## amorphous indium gallium zinc oxide with an atomic ratio of In:Ga:Zn = 1:3:2, O atom (neighbours Ga at 1.94 Å (which has 4 O), Zn at 1.98 Å (4 O), Ga at 1.99 Å (6 O); 2.19 Å from the defect) at an O vacancy (charge 0; the missing O was bonded to 3 Ga; nearest metals Ga at 1.6 Å, Ga at 2.5 Å, Zn at 2.6 Å, Ga at 2.6 Å and Ga at 3.3 Å)
r2SCAN results
remark: not checked against measurements; a learned potential made the glass; with the core hole its sign may differ
initial-state O 1s binding-energy shift (relative to its element's mean in the defect-free film): 0.18 eV
initial-state O 1s binding-energy shift (relative to the same atom without the defect): 0.73 eV

## wurtzite AlN with Sb on 8.33% of the cation sites, stress-free, one quasi-random Al44Sb4N48 cell, lowest unconstrained path found for polarization reversal in 48 formula units
r²SCAN+rVV10 results
remark: the saddle is unconfirmed
volume per cation site (at the transition state): 22.08 Å³
c/a ratio (at the transition state): 1.643
calculated band gap (at the transition state): 0.92 eV

## zinc-blende GaP in F-43m, N on P's site next to Si on Ga's site, charge 0, spin 1/2, about Cs symmetry, nucleus: N with 1 Si at 1.83 Å and 3 Ga at 2.12 to 2.14 Å, part of the defect, 1.83 Å from the atom with the most spin
DD-PBE0 on HSE06 geometries results
remark: probably depends on the cell's size
isotropic ¹⁴N hyperfine coupling a: 201 MHz
axial ¹⁴N hyperfine coupling b (A∥ = a + 2b): 0.27 MHz
quadrupole coupling eQVzz/h of ¹⁴N: 0.56 MHz
net spin on the atom (in its Voronoi cell): 0.081 electrons

## hydroxylated α-cristobalite SiO2(101) with 4.9 single silanols per nm², etch step (*O)3Si(OH) + HF(g) + NH3(g) → (*O)2SiF(OH) + *OH + NH3(g) (HF breaking the Si-O back bond, with NH3 as the proton's relay), cell area 1.63 nm²
ωB97M-V//r²SCAN+rVV10 with a CCSD(T) cluster correction results
remark: r2SCAN+rVV10 missed its lab check on barriers; a barrierless path may exist; a higher saddle may lie on the way; the saddle covers only a later part of the step
transition-state energy (relative to the separated reactants): -0.47 eV

## intermediate of the gas-phase addition Nb((CH3)3CN)(N(CH3)2)3 + BCl3 → Nb(BCl2NC(CH3)3)(N(CH3)2)3Cl, singlet state, old and new bonds both present
ωB97X-D3(BJ) results
entropy at 298 K and 1 bar relative to the separated reactants: -204.6 J/(mol K)
total Hirshfeld charge on the first reactant's atoms: 0.33 e

## fluorinated m-HfO2(-111) at a coverage of 18.3 F atoms nm⁻², surface F atom (bonded to Hf; 0.5 Å below the adsorbate-free surface's top heavy atom; one of 2 alike) beside reacted SF4 (split into F3S (with no bond to the surface) and F (on Hf)), surface coverage 0.76 nm⁻²
PBEsol ΔSCF on r²SCAN+rVV10 geometries results
remark: its lab check passed, but had no case like this; the surface is metastable, as it has a lower form; other products may be lower
core-level F 1s binding energy (from the vacuum level of the adsorbate-free surface, calibrated to one measured line): 691.14 eV

## γ-InSe:N (R3m) with 6.25% of Se replaced by N (1.1 × 10^21 cm^-3), bulk layered crystal, neutral periodic doping, site neighboring 3 In on the upper (+z) half of its layer, lattice not relaxed after doping (undoped r2SCAN+rVV10), site symmetry 3m, without SOC
r²SCAN on r²SCAN+rVV10 geometries results
remark: not checked against measurements; another form is close in energy, and other methods may prefer it; its carriers are neither clearly free nor bound; the valence band edge is ill-defined
calculated mean energy of the minority-spin N p level in the gap (above the valence band edge): 0.25 eV
calculated bottom of the minority-spin N p level in the gap (above the valence band edge): -0.05 eV
calculated top of the minority-spin N p level in the gap (above the valence band edge): 0.35 eV
filling of the minority-spin N p level in the gap: 1.0 %
share on N of the minority-spin N p level in the gap: 42 %

## an extra Rh atom in amorphous SiO2 with one OH group to six Si, charge +1, Fermi level at mid-gap, mean over cells' lowest sites
PBEsol on r²SCAN geometries results
remark: not checked against measurements; the glass is a bond-switching model
solution energy (against bulk Rh): 4.31 eV
solution energy (against a free Rh atom): -2.36 eV